First-principles data

compound; symmetry; case; theory; remark; result
Sr/Si co-doped zinc-blende AlN (8.33% Sr and 8.33% Si, as fractions of cation sites); -; zero stress, one Al40Sr4Si4N48 special quasirandom structure (SQS); r2SCAN+rVV10; -; crystal volume per cation-sublattice site 21.88 Å^3
ferroelectric orthorhombic hafnium(IV) oxide; -; Y–F complex (YHf–FO), charge +1, spin 1/2, on the O site with 3 Hf at a mean 2.10 Å, about C1 symmetry, nucleus: O with 3 Hf at 2.04 to 2.28 Å, 2.39 Å from the atom with the most spin; PBEsol on HSE06 geometries; the electron may be partly the host's own; "isotropic ¹⁷O HFCC -19.8 MHz; ¹⁷O dipolar hyperfine coupling T (A∥ = a_iso + 2T) -40.1 MHz; eQV_zz/h at the ¹⁷O nucleus -3.73 MHz; site spin magnetisation (Voronoi-cell integration) 0.259 electrons"
TaC; Fm-3m; I migration by the interstitial mechanism, at rest I takes a site of C and pushes that atom out, at the highest saddle for diffusion in three dimensions, I next to 4 C and 4 Ta; DFT (r2SCAN); -; "net Bader charge of iodine 0.27 e; I Bader volume 15.2 Å^3"
3-atom Zn cluster on the bare GaAs(110) surface; -; most stable of the structures adsorbed flat; r2SCAN+rVV10; may include a change of the surface itself; "min. d(Zn–Zn), intracluster 2.50 Å; shortest bond length to surface As 2.45 Å; total Bader charge of the cluster 0.85 e; cluster net spin magnetic moment from Hirshfeld analysis 0.0 Bohr magnetons; adhesion energy relative to the free cluster frozen in its supported geometry (positive = bound) 3.12 eV"
AlN(10-10), with one OH on each top Al and one H on each top N, after adsorbing 6.5 HCl per nm²; -; removal of one surface atom as AlCl3(g), 0.93 nm² cell; r2SCAN+rVV10; "not checked against measurements; a rebuilt layer, which a real surface needn't reach; an upper bound; the starting surface has a lower form"; lowest-energy removal cost among the sites examined, any ligands taken off the surface 3.63 eV
m-phase HfO2 (P21/c), Sr dopant at 3.12% of cation sites, O vacancies at 1.56% (charge-compensating) and 1.56% (uncompensated) of O sites; -; zero stress, one Hf31SrO62 special quasirandom structure (SQS); DFT-PBEsol; not checked against measurements; "orientationally averaged static dielectric constant, clamped cell 18.5; tr(ε∞)/3 5.11; lowest principal static dielectric constant at constant strain 15.2; intermediate principal component of the static permittivity tensor (clamped) 19.3; maximum principal value of the clamped static dielectric tensor (constant strain) 20.9"
α-cristobalite SiO2(101) with 4.9 single silanols per nm²; -; "reaction O-Cu(acac)* + N2H4 → O-Cu(NHNH2)* + Hacac (co-reactant's ligand exchange; following O-H* + Cu(acac)2 → O-Cu(acac)* + Hacac; the grafted Cu is bonded to one O of the surface), 1.63 nm² cell"; rev-vdW-DF2//r2SCAN+rVV10; r2SCAN+rVV10 missed its lab check on barriers; "Ea (relative to the adsorbed state) 1.18 eV; apparent barrier referenced to separated reactants -0.05 eV; reverse barrier from the adsorbed products 0.00 eV; effective energy barrier including the desorption step (largest climb from any state to any later state) 1.27 eV"
a 6-atom Fe cluster on bare RuO2(110); -; lowest heaped or upright form; DFT-PBEsol; the slab's magnetism may be an artefact; "min. d(Fe–Fe), intracluster 2.26 Å; shortest bond length to surface O 1.85 Å; total Bader charge of the cluster 3.10 e; cluster net spin magnetic moment from Hirshfeld analysis 17.1 Bohr magnetons; adhesion energy relative to the free cluster frozen in its supported geometry (positive = bound) 13.51 eV"
bixbyite diindium trioxide; -; vacancy–Sn complex (VIn–SnIn), at In sites with 6 O neighbors (average 2.18 Å) and 6 O neighbors (average 2.19 Å), spin moment 2 μB in the +2 charge state and 1 μB in the +1 charge state; HISS; this method missed its lab check; "trap level Et − Ev (1+/2+) 1.12 eV; trap depth Ec − Et (1+/2+) 2.42 eV"
Sb(N(CH3)2)3 + NH2 → Sb(CH3NCH2)(N(CH3)2)2 + NH3 in the gas phase; -; -; PW6B95-D3(BJ)//ωB97X-D3(BJ); -; molar reaction enthalpy ΔrH at T = 298 K -75.7 kJ/mol
Si3N4 on the polar faces of Al0.25Ga0.75N; -; "N atom (bonded to 2 Si at 1.72 to 1.76 Å and 1 Ga at 1.97 Å; 0.0 Å from the defect's centre; 1.3 Å into the amorphous Si3N4 from the interface at the metal face (0001) of Al0.25Ga0.75N) at an N dangling bond (backed by two Si and one Ga) (charge +1; 1.3 Å into the amorphous Si3N4 from the interface at the metal face (0001) of Al0.25Ga0.75N) in a stack"; HSE06 ΔSCF; "atoms' shifts narrowly missed their lab check; one small model of the interface; includes a wider rearrangement of the stack"; N 1s core-level shift (CLS) referenced to the same atom in the defect-free cell -1.02 eV
ZnSe (F-43m) at 6.25% Na occupancy of the Zn site (1.4×10²¹ Na atoms per cm³); -; neutral dopants in a periodic supercell, undoped r2SCAN lattice parameters, without SOC; TASK on r2SCAN geometries; not checked against measurements; distance of EF below the VB edge (undoped host, equal number of holes, jellium countercharge) 0.226 eV
a 4-atom In cluster on bare β-Si3N4(0001); -; unreacted with the surface; rev-vdW-DF2; "the same calculation in r2SCAN+rVV10 missed its lab check; the surface is metastable, as it has a lower form"; total energy difference, heaped or upright configuration minus flat-lying configuration 0.76 eV
alpha-aluminum(III) oxide; R-3c, No. 167; Mg–C complex (MgAl–CAl), charge +2, spin 1, about C1 symmetry, nucleus: O with 4 Al at 1.88 to 2.05 Å, 4.47 Å from the atom with the most spin; PBEsol on HSE06 geometries; -; "isotropic ¹⁷O HFCC -9.29 MHz; ¹⁷O dipolar hyperfine coupling T (A∥ = a_iso + 2T) -17.1 MHz; eQV_zz/h at the ¹⁷O nucleus -1.67 MHz; site spin magnetisation (Voronoi-cell integration) 0.212 electrons"
ferroelectric Pca2_1 ZrO2(001) film sandwiched between Al(110) electrodes under short-circuit conditions; -; 8 cation planes thick, fcc Al strained to fit the film, abrupt single-domain model, polarization counted from cubic fluorite, polarized from bottom to top, with one O moved from the film's outermost layer into the electrode at the top interface, one per 80 Å², neutral cell, planes counted from the interface that the polarization points away from; r2SCAN+rVV10; "not checked against measurements; the electrode is strained by up to 6.5%; an electrode reconstructed"; "layer-resolved density of states at EF for cation layer 1 0.11 per eV per cation; layer-resolved density of states at EF for cation layer 2 0.0074 per eV per cation; layer-resolved density of states at EF for cation layer 3 0.00082 per eV per cation; layer-resolved density of states at EF for cation layer 4 0.00012 per eV per cation; layer-resolved density of states at EF for cation layer 5 0.00021 per eV per cation; layer-resolved density of states at EF for cation layer 6 0.0025 per eV per cation"
hydrogen-passivated Si(100)-2×1 surface with a single H on every dimer atom; -; "C atom (in C4H10O2Sb; bonded to 2 H, O and C; one of 2 alike) of the adsorbed product of the step Si-H* + Sb(OEt)3 → Si-Sb(OEt)2* + EtOH, surface coverage 0.85 nm⁻²"; r2SCAN ΔSCF on r2SCAN+rVV10 geometries; "not checked against measurements; the product may have lower forms; less sure, as electrons probably drifted into a level that the hole pulls down"; "core-level C 1s binding-energy shift (relative to C bonded to 2 H, O and C in gaseous Sb(OEt)3) -1.26 eV; final-state (screening) part of the C 1s shift (relative to C bonded to 2 H, O and C in gaseous Sb(OEt)3) -1.45 eV"
bare Mo(110); -; "Cl atom (bonded to 3 Mo of the surface; one of 2 alike) of reacted AlMeCl2 (split into CH3Al (on Mo) and 2 × Cl (on Mo)), coverage 0.89 per nm²"; r2SCAN ΔSCF on r2SCAN+rVV10 geometries; "its lab check passed, but had no case like this; other products may be lower"; Cl 2p3/2 core-level binding energy relative to EF (calibrated against one experimental peak) 199.46 eV
monoclinic gallium sesquioxide; -; Li-for-Ga substitution (LiGa), charge 0, at a 4-fold site of Ga, Cs symmetry, atom: the defect's Li, with 4 O as neighbours; HSE06 at r2SCAN's lattice; -; largest wavenumber from the one-atom partial Hessian (rest of the lattice frozen) 558 1/cm
reaction Rh(acac)(cod)* → Rh(cyclo[CH2CH2CHCHCH2CHCHCH])(acac)* + H* on Rh(211) precovered with 5.6 Al per nm²; -; 1.78 nm² cell, acac: acetylacetonate, cod: 1,5-cyclooctadiene; rev-vdW-DF2; -; "C-H bond length in the transition state (breaking bond) 1.63 Å; magnitude of the TS imaginary frequency with the slab atoms held fixed 865 1/cm; net adsorbate charge at the transition state from Bader analysis -1.32 e; ZPE difference between transition state and initial state -0.21 eV"
the reaction CH3C(O)CHC(CH2)O* → CH3CCHC(CH2)O* + O* on Al-terminated NiAl(100); -; -; harmonic transition-state theory on rev-vdW-DF2; this method missed its lab check on barriers; "log10(kf/s⁻¹) at 200 °C 8.2; log10(kf/s⁻¹) at 300 °C 9.1; log10(kf/s⁻¹) at 400 °C 9.7; log10 of the reverse rate constant in s⁻¹ at 300 °C, per site at unit coverages 5.3"
rhombohedral LAO; -; bismuth atom occupying an aluminum lattice site, charge 0, atom: O with 1 Al at 1.78 Å, 1 Bi at 2.20 Å and 4 La at 2.40 to 3.26 Å, 2.2 Å from the defect; HSE06 ΔSCF on r2SCAN geometries; such values missed their lab check; binding-energy shift of the O 1s photoemission peak from its position in the defect-free material -0.57 eV
a single Al adatom on Ir(100); -; -; r2SCAN+rVV10; this method missed its lab check on metal adatoms; E_ads (vs. isolated atom, negative = bound) -6.005 eV
amorphous indium gallium zinc oxide with an atomic ratio of In:Ga:Zn = 2:1:3; -; "O atom (of a hydroxyl; neighbours Zn at 1.89 Å (which has 4 O), Zn at 2.04 Å (5 O), In at 2.30 Å (6 O); H at 0.970 Å; 0.97 Å from the defect) at interstitial H (charge +1; as a hydroxyl; nearest metals Zn at 2.3 Å, Zn at 2.4 Å, Ga at 2.5 Å, In at 2.9 Å and In at 2.9 Å), 1 eV smearing, energy calibration from the experimental ZnO peak position"; LAK with a full core hole on r2SCAN geometries; "such values missed their lab check; a learned potential made the glass"; "oxygen K-edge XAS onset (0.25 Mb cross-section threshold) 533.60 eV; spectral centroid Ec of the oxygen K-edge absorption in the range 528 to 548 eV 539.68 eV; photon energy of the 1st of 3 absorption maxima at the oxygen K edge 535.8 eV; energy of the 2nd of 3 maxima in the oxygen K-edge X-ray absorption spectrum 539.4 eV; O K-edge XAS peak energy E_peak (3rd of 3) 542.2 eV"
4H-carborundum; P6_3mc, No. 186; Fe-for-Si substitution (FeSi), hexagonal Si site, spin moment 3 μB in charge state +1 and 4 μB in charge state 0; DD-r2SCAN + one-dimensional multiphonon theory with HSE06 coupling; "the spin is unsure; from an extrapolated curve; such values missed their lab check badly, and real capture can be far faster"; hole-capture cross section of the 0 charge state at 300 K, direct multiphonon process 3.7e-15 cm²